DFT results

r2SCAN+D3(BJ) run on SnW3S7Te (space group P3m1) finished: formation energy from the elements = -0.61 eV atom⁻¹
PET-OMAD-S (machine-learned potential) run on Cd2HfZrN4 (space group Imma), Imma configuration, 62% heteroatomic pairs finished: modulus of rigidity (Hill average) = 84.97 GPa, Young's modulus E in the Hill approximation = 222.9 GPa, max. Γ phonon freq. (computed cell) = 611.8 cm-1, total energy with respect to the P2/m-ordered phase = 98.40 meV atom⁻¹, Poisson's ratio (Hill) = 0.312, isotropic aggregate VP = 5.793 km/s
MACE-MPA-0 (machine-learned potential) run on Ca2LaPt2PdGa3 (space group Amm2), at 3 GPa finished: cell volume per atom = 20.2 Å³/atom
PBE0@PBE run on Ba2TlPCl2 (space group P-6m2), uniaxial strain ∥ [1-100]: -0.75% finished: theoretical smallest valence-to-conduction band gap at the same k-point = 2.024 eV